Calculated properties

| Compound | Symmetry | Case | Method | Result |
|---|---|---|---|---|
| ordered W₀.₇₅Mo₀.₂₅Si₂ | C2/m, No. 12 | +0.75% uniaxial deformation along [010] | MACE-MPA-0 (machine-learned potential) | energy relative to the unstrained cell 1.074 meV/atom; uniaxial stress, positive in tension 3.367 GPa |
| Nd₂O₂Se | P3̄m1, No. 164 | +1% (0001) biaxial strain | PBEsol | net moment 1.20 μB/atom |